Calculated properties

tetragonal WRu5Al4 [P4/mmm, #123]
functional: r2SCAN
a-axis length: 3.002 Å
unit-cell parameter c: 15.10 Å

hexagonal Y6MnSn2 [P-62m, #189]
functional: r2SCAN
a-axis length: 8.292 Å
unit-cell parameter c: 4.332 Å
ρ: 5.316 g/cm^3
mean nearest-neighbour (NN) spacing: 3.140 Å
minimum distance between any two atoms: 2.985 Å

trigonal MnTa2S4Se2 [P3m1, #156], Zr incorporated on the Ta sublattice (ZrTa) (site 1 of 2), 1-in-8 replacement
functional: r²SCAN+rVV10
remark: not the ground state
a-axis length: 3.375 Å
unit-cell parameter c: 18.96 Å
average of the 6 shortest interatomic distances from the doping site: 2.549 Å
change in average atomic volume: 1.355 %

trigonal AlSiCN [P3m1, #156]
functional: r2SCAN
a-axis length: 3.091 Å
unit-cell parameter c: 5.022 Å

rhombohedral BaPdCuSi [R3m, #160], Ag incorporated on the Cu sublattice (AgCu), Ag doping level: 25%
functional: r2SCAN
a-axis length: 4.299 Å
unit-cell parameter c: 16.98 Å
average of the 6 shortest interatomic distances from the doping site: 2.674 Å
change in average atomic volume: 2.048 %

tetragonal Sc6ZnGeN8 [P-42m, #111], As incorporated on the N sublattice (AsN) (next to 1 Ge and 3 Sc), 1-in-16 replacement
functional: HSE06
a-axis length: 4.935 Å
unit-cell parameter c: 9.350 Å
average of the 4 shortest interatomic distances from the doping site: 2.459 Å
change in average atomic volume: 3.971 %

Ga2S2Te [I41md], P substituting for S, 1 in 12
functional: r2SCAN
a-axis length: 7.126 Å
unit-cell parameter c: 10.31 Å
average of the 3 shortest interatomic distances from the doping site: 2.335 Å
change in average atomic volume: 0.357 %

monoclinic GaAlO3 [Cm, #8]
functional: HSE06
a-axis length: 15.94 Å
b lattice parameter: 3.066 Å
unit-cell parameter c: 6.123 Å